{"compound": "amorphous SiO2 (low density)", "system": "one NH3 molecule", "method": "r2SCAN+rVV10", "remark": "not checked against measurements; the glass is a bond-switching model", "incorporation energy at the lowest-energy site (relative to the isolated gas species, negative if bound, median of 5 supercells) [eV]": -0.77, "ZPE-corrected solution energy at the most stable site (relative to the free gas, negative if bound, median of 5 cells) [eV]": -0.61}
{"compound": "amorphous Si-O-C network in which 9% of the atoms are C and none are H (model stoichiometry Si42C10O64)", "system": "one NO molecule", "method": "rev-vdW-DF2 on r2SCAN+rVV10 geometries", "remark": "not checked against measurements; the glass is a bond-switching model; the search can miss sites where the gas takes an electron or reacts", "incorporation energy at the lowest-energy site (relative to the isolated gas species, negative if bound, median of 5 supercells) [eV]": -0.33}
{"compound": "borophosphosilicate glass (BPSG) with 3 B and 2 P atoms per 14 Si atoms (Si28B6P4O75 cell)", "system": "one H2O molecule", "method": "r2SCAN on r2SCAN+rVV10 geometries", "remark": "not checked against measurements; the glass is a bond-switching model", "incorporation energy at the lowest-energy site (relative to the isolated gas species, negative if bound, median of 5 supercells) [eV]": -0.52}